Calculated properties

H-covered Si(001)-2×1, strained by −3.0% in its plane, neutral Bi atom on Si's site, 2.22 nm² cell / r2SCAN+rVV10 (remark: the dopant has lost some of that site's bonds) / Hirshfeld charge of the Bi atom (in the top atomic layer) 0.16 e